First-principles data

- Sc2Ni2Sn (space group Immm, #71): r2SCAN unscreened plasma energy of free electrons 3.82 eV, least unscreened plasma energy over polarisations 2.20 eV, lowest plasmon 14.09 eV, sunlight absorbed by an opaque piece 44 %, daylight through a 10 nm film 24 %, width of hyperbolic range 0.00 eV
- C5H11N3S (space group P21/c, #14): r²SCAN+rVV10 electron mass (at 11° from the normal to the ab plane) 1.1 m_e, electron mass (along b) 3.1 m_e, electron mass (at 11° from a) 3.6 m_e
- NbFeSi (space group P21/m, #11): r2SCAN states at the Fermi level 0.54 per eV per atom
- RbLiOs2O8 (space group C2/m, #12): r2SCAN theoretical least direct gap 0.50 eV, theoretical band gap with spin-orbit coupling 0.47 eV